Q: What does SG4 give for the (11-20) face of rubidium potassium silver telluride (RbKAg$_{2}$Te$_{2}$) (space group P-3m1, trigonal) (slab thickness = 9.5 Å) (remark: doubtful: it includes the strain energy of another functional's geometry)?
A: The surface energy σ is 0.3 J m-2.